Simulation summary

With rSCAN, we obtain for BaSrZrTiO6 (F-43m) (remark: doubtful: it includes the strain energy of another functional's geometry) an enthalpy of mixing ΔH_mix from the Fm-3m end members Ba2ZrTiO6 and Sr2ZrTiO6 of 4.930 meV/atom.